First-principles data

r2SCAN meta-GGA gives CaZn2TeO6 (No. 146) a heat of formation of -1.83 eV atom⁻¹.
rMS-RPBEl gives YZr3 (No. 25) a heat of formation of 0.07 eV atom⁻¹.
PET-OMAD-S (machine-learned potential) predicts that CdMg3Se2STe (No. 8) has a heat of formation of -0.99 eV atom⁻¹.
DFT-LDA predicts that RbScGeBr3Cl3 (No. 1) (remark: doubtful: it relaxed to a cell whose proportions differ from the given one's by over 8%) has a heat of formation of -1.75 eV atom⁻¹.
DFT-LDA predicts that Hg4ZnSe2Te3 (No. 160) (remark: doubtful: it includes the strain energy of another functional's geometry) has a heat of formation of -0.17 eV atom⁻¹.
OFR2 predicts that MgPd2Zn (No. 123) has a heat of formation of -0.62 eV atom⁻¹.
TM predicts that Ti2N2O (I4/mmm) has a heat of formation of -1.93 eV atom⁻¹.
rVV10 gives Cd7Sn (No. 225) a heat of formation of 0.02 eV atom⁻¹.
MS1 gives TaAlCu4 (No. 216) a heat of formation of 0.02 eV atom⁻¹.
vdW-DF-cx predicts that Mg2NiAg (No. 123) (remark: doubtful: it includes the strain energy of another functional's geometry) has a heat of formation of -0.14 eV atom⁻¹.
DFT (PBEsol) gives V2WRh (P4/mmm) a heat of formation of -0.20 eV atom⁻¹.
DFT (PBEsol) gives Zr3V2NbN6 (No. 156) a heat of formation of -1.49 eV atom⁻¹.